a single W adatom on W(110); r2SCAN+rVV10; distance to the closest W atom at the energetically most favorable site 2.45 angstrom; elevation above the unadsorbed surface's outermost atom at the energetically lowest site 1.83 angstrom; QTAIM (Bader) charge at the minimum-energy site -0.21 e; Hirshfeld spin moment (absolute value) of the adsorbed atom at its global-minimum adsorption site 0.00 μ_B
a single Pt adatom on bare tetragonal W2N(001), of the β-Mo2N type; rev-vdW-DF2 (remark: the surface is metastable, as it has a lower form); distance to the closest W atom at the energetically most favorable site 2.70 angstrom; elevation above the unadsorbed surface's outermost atom at the energetically lowest site 1.50 angstrom; QTAIM (Bader) charge at the minimum-energy site -0.77 e; Hirshfeld spin moment (absolute value) of the adsorbed atom at its global-minimum adsorption site 0.00 μ_B